Simulation summary

[r²SCAN] orthorhombic BaYCuS3 (#63): net spin moment = 0.0 μB per atom
[Boltzmann equation in r²SCAN, with Zn's mass set to 24.3] Ba2ZnWO6 (Fm-3m), temperature: 300, mass of: Zn, mass: 24.3: κl,avg (300 K, BTE, r2SCAN, mass of one element modified) = 5.08 W m⁻¹ K⁻¹, lattice thermal conductivity along the most conductive direction at 300 K (BTE, r2SCAN, atomic mass of one element changed) = 5.08 W m⁻¹ K⁻¹, κ_lat along the lowest-conductivity axis (T = 300 K, BTE, r²SCAN, mass of one atomic species changed) = 5.08 W m⁻¹ K⁻¹, r2SCAN-BTE phonon thermal conductivity anisotropy factor (highest/lowest direction) at 300 K after changing the atomic mass of one element = 1.00, κ_lat (avg., isotopically pure, 300 K, r2SCAN-BTE, mass of one element modified) = 5.10 W m⁻¹ K⁻¹, mean relative phonon linewidth at 300 K (BTE, r2SCAN, one element's mass changed) = 2.80 %